Simulation summary

r2SCAN shifted to the HSE06 gap predicts that Rb2Ag4S3 [C2/m] has a calculated absorption onset relative to the band gap of 0.03 eV, a lowest photon energy with direct absorption coefficient α_dir ≥ 10 μm⁻¹ of 2.45 eV, a linear absorption coefficient (direct transitions, 589 nm) of 8.2 per μm and an ideal solar conversion efficiency of a 0.5 micron thick PV cell without phonon-assisted absorption of 28.1 %. r2SCAN predicts that Na2KAsO4 [#121] has a conduction-band effective mass parallel to the ab plane of 0.47 m_e and an electron effective mass along c of 0.46 m_e. r2SCAN+rVV10 predicts that SnRbSb [#160] has a calculated direct gap Eg,dir with spin-orbit coupling included of 0.55 eV. HSE06 gives Mn2LiKF6 [#146] a calculated min. direct gap of 5.31 eV. r2SCAN predicts that HfTi5C4 [C2/m] has a V/N of 12.7 A^3/atom. r2SCAN predicts that CaSi6N8 [Imm2] has a 3p orbital population per Si atom (occupied states) of 1.3, an occupied Si 3p band center relative to the valence band maximum of -4.83 eV, a 2p orbital population per N atom (occupied states) of 4.6 and an occupied N 2p band center relative to the valence band maximum of -3.69 eV. r2SCAN predicts that Zn2Pd2Ba [#139] has a bare Drude plasma energy of 4.10 eV, a lowest bare plasma energy over all polarisations of 3.12 eV, a lowest volume plasmon energy Ep of 20.63 eV, a LSPR quality factor −ε′/ε″ (λ = 633 nm) of 0.37, a solar absorptance at zero transmittance of 36 % and a fraction of daylight transmitted by a 10-nm-thick film of 35 %. r2SCAN gives In5RhYb [#123] an unscreened plasma frequency of 4.53 eV, an RMS Fermi velocity of 6.93 ×10⁵ m/s, a bulk resistivity × electron mean free path of 17.3 ×10⁻¹⁶ Ω m², a lowest Drude plasma frequency of 3.90 eV, a ħω_p (max) of 4.81 eV and a ρ0λ along the best axis of 15.5 ×10⁻¹⁶ Ω m².